{"compound": "LaN2O3Sc3", "space_group": "Cm", "method": "hybrid DFT (HSE06)", "ΔEf [eV per atom]": -2.67}
{"compound": "DyAl3", "space_group": "Pm-3m", "system": "(111) surface, 7.3 Å film", "method": "DFT (r2SCAN)", "total magnetic moment per atom [Bohr magnetons per atom]": 1.31}
{"compound": "C15 Co2Nb", "system": "Ag substituting for Co, 1-in-16 replacement", "method": "DFT-PBEsol", "energy of substitution [eV]": 1.94}
{"compound": "AlHf2N MAX phase", "system": "(11-20) surface plane, 7.9 Å thick", "method": "HSEsol", "remark": "doubtful: it includes the strain energy of another functional's geometry", "E_surf [J m⁻²]": 2.33}
{"compound": "Co2PdSc3", "space_group": "P4/mmm", "system": "neutral antisite Sc on the Co sublattice, 24-atom cell, chemical potentials of the pure elements", "method": "PET-OMat-S (machine-learned potential)", "E_f [eV]": 2.13}
{"compound": "IrNi2RuCu2", "space_group": "C2/m", "method": "MACE-MPA-0 (machine-learned potential)", "Voigt–Reuss–Hill shear modulus [GPa]": 87.93, "Hill Young's modulus EH [GPa]": 231.5, "highest Γ-point phonon frequency of the simulation cell [1/cm]": 226.8, "mixing enthalpy with respect to P-3m1 IrNi3Cu2 and P-3m1 IrRu3Cu2 [meV per atom]": 31.57, "Hill-averaged Poisson ratio": 0.316, "longitudinal sound speed in the polycrystalline material [km/s]": 5.244}
{"compound": "CsFeMo2O8", "space_group": "P-3", "system": "neutral Cs self-interstitial, calculated in a cell of 36 atoms", "method": "DFT (r2SCAN)", "remark": "not the ground state", "total spin moment per cell [Bohr magnetons]": 14, "maximum local spin moment [Bohr magnetons]": 3.908}
{"compound": "AgAlMo3Nb3", "space_group": "R3", "system": "neutral vacancy on the Ag sublattice, 32-atom cell, chemical potentials of the pure elements", "method": "DFT (r2SCAN)", "E_f [eV]": 1.99}
{"compound": "Al3Cu4W", "system": "(110) slab, thickness ≈ 8 Å, Ir substituted for the outermost Al", "method": "DFT (r2SCAN)", "vacuum work function [eV]": 4.80}
{"compound": "Co2AlSi", "space_group": "Fm-3m", "method": "hybrid DFT (HSE06)", "remark": "doubtful: it includes the strain energy of another functional's geometry", "ΔEf [eV per atom]": -0.51}
{"compound": "CN3Y8", "space_group": "R-3m", "system": "neutral vacancy on the C sublattice, 48-atom cell, chemical potentials of the pure elements", "method": "PET-OMat-S (machine-learned potential)", "E_f [eV]": 1.71}
{"compound": "TiMoN", "space_group": "I41md", "method": "DFT-PBEsol", "ΔEf [eV per atom]": -0.98}
{"compound": "Bi3Sb2Te2", "space_group": "C2/m", "system": "(100) surface plane, 7.2 Å thick", "method": "DFT (r2SCAN)", "E_surf [J m⁻²]": 0.20}
{"compound": "Mo3Na2O16Te3", "space_group": "C2", "system": "neutral vacancy on the O sublattice (site 3 of 8), 24-atom cell, chemical potentials of the pure elements", "method": "DFT (r2SCAN)", "E_f [eV]": 2.99}
{"compound": "CrFeSi2Y", "space_group": "I-4m2", "method": "DFT (LDA)", "total magnetic moment per atom [Bohr magnetons per atom]": 0.40}
{"compound": "Pt2ScSi2", "space_group": "P4/nmm", "system": "Sn substituting for Si (4-fold site), 1-in-16 replacement", "method": "N12", "N(E) within ~0.4 eV of EF [states/eV per atom]": 0.478}